At the DFT-PBEsol level, Co2 Lu2 Mg3 Y2 (C2/m, No. 12) (ordered, space group C2/m, 75% unlike pairs) shows a formation energy from the elements of -0.15 eV per atom.
According to PET-OMat-S (machine-learned potential), Au2CuSb4 (R-3m) has a formation energy from the elements of 0.02 eV per atom.
According to DFT (r2SCAN), Cl1 Ga1 Se1 (Pmmn, No. 59) (remark: doubtful: it includes the strain energy of another functional's geometry) has a formation energy from the elements of -0.83 eV per atom.
At the DFT-PBEsol level, Ga1 Nb6 Ni1 (Pm3̄, No. 200) shows a formation energy from the elements of -0.13 eV per atom.
According to DFT-PBEsol, K2CaH4 (I4/mmm) has a formation energy from the elements of -0.35 eV per atom.
At the r2SCAN+rVV10 level, HfZrIrCo (F-43m) (remark: not the ground state) shows a formation energy from the elements of -0.69 eV per atom.
At the DFT-PBEsol level, ZnIn4Sb4S (R3m) shows a formation energy from the elements of -0.11 eV per atom.
At the DFT (r2SCAN) level, ordered Mg₀.₆Hg₀.₄S (I4̄m2, No. 119) shows a formation energy from the elements of -1.06 eV per atom.
According to DFT-PBEsol, Br2 Cl1 Na3 (P3̄m1, No. 164) has a formation energy from the elements of -1.73 eV per atom.
At the SevenNet-0 (machine-learned potential) level, Na2 Nb1 S4 V1 (P6̄m2, No. 187) shows a formation energy from the elements of -1.09 eV per atom.
At the r2SCAN+D3(BJ)-ATM level, Ir1 S4 Sn1 (P2/m, No. 10) shows a formation energy from the elements of -0.54 eV per atom.
According to DFT (r2SCAN), Ge1 In2 Mg1 O8 Sb2 (Cm, No. 8) has a formation energy from the elements of -1.62 eV per atom.
According to DFT (r2SCAN), Al4 Ir1 Ni2 Pt1 (R3̄m, No. 166) has a formation energy from the elements of -0.85 eV per atom.
At the DFT-PBEsol level, Br1 F3 Tl4 (Pmmm, No. 47) shows a formation energy from the elements of -1.38 eV per atom.
At the PET-OMAD-S (machine-learned potential) level, C4 Nb2 Ti1 W1 (R3m, No. 160) shows a formation energy from the elements of -0.54 eV per atom.
According to PET-MAD-S 1.6 (machine-learned potential), Mg3 Si2 Y3 Zn1 (P6̄2m, No. 189) has a formation energy from the elements of -0.61 eV per atom.